{"formula": "rhombohedral MgPtO3", "sg": "R3c, no. 161", "case": "Cu-on-Mg substitution, 1/8 substitution", "xc": "r²SCAN", "remark": "doubtful", "k (589 nm)": 0.485}
{"formula": "rhombohedral SrCa2TeO6", "sg": "R-3, no. 148", "case": "neutral Sr on the Ca site, 40 atoms per supercell", "xc": "r2SCAN+D3(BJ)", "calculated largest gap near E_F [eV]": 4.202, "calculated E_LUMO − E_HOMO [eV]": 4.202}
{"formula": "tetradymite-type Bi2Te2Se", "sg": "R-3m, no. 166", "case": "Re-on-Bi substitution, 1/14 substitution", "xc": "LDA", "total magnetic moment per cell [μ_B]": 2, "largest atomic spin magnetic moment [μ_B]": 1.287}
{"formula": "NiAs-type PtSn", "sg": "P63/mmc", "case": "As substituting for Sn, 1 in 24", "xc": "r2SCAN+SOC", "remark": "doubtful: it includes the strain energy of another functional's geometry", "substitutional energy [eV]": 0.85}
{"formula": "rhombohedral Hf2VS6", "sg": "R-3, no. 148", "case": "two-dimensional crystal, 1-layer slab", "xc": "PBEsol+DMFT", "max. long-lived d moment (PM state) [μ_B]": 1.095, "maximum instantaneous local moment of a d shell [μ_B]": 1.889, "effective mass enhancement": 2.093}
{"formula": "tetragonal SrMg2PtGa(100)", "sg": "I4mm, no. 107", "case": "8.7 Å thick film", "xc": "HISS+SOC", "remark": "doubtful: it includes the strain energy of another functional's geometry", "surface energy σ [J/m2]": 0.88}
{"formula": "hexagonal Fe6Al2B", "sg": "P-62m, no. 189", "case": "neutral Al on the Fe site (14-fold site), 27-atom supercell, elemental reference states", "xc": "GGA-PBEsol", "ΔE_f [eV]": 0.19}
{"formula": "Pd7CuP2", "sg": "I4/mmm", "xc": "GGA-PBEsol", "bulk modulus [GPa]": 188}
{"formula": "hexagonal CsRbLa2O4(11-20)", "sg": "P-6m2, no. 187", "case": "3.7 Å thick film", "xc": "LDA", "VBM depth below vacuum [eV]": 3.23}
{"formula": "Ag3VS3Se", "sg": "R3m", "case": "neutral Ag interstitial, 32-atom cell, from the pure elements", "xc": "SevenNet-0 (machine-learned potential)", "ΔE_f [eV]": 0.49}
{"formula": "germanium phosphide", "case": "Si-on-P substitution in a sheet, 1/18 substitution", "xc": "GGA-PBEsol", "remark": "doubtful", "calculated largest gap near E_F [eV]": 0.553}
{"formula": "monoclinic SrAg2Te2", "sg": "C2/c, no. 15", "xc": "HISS", "electron effective mass m* [m_0]": 0.37}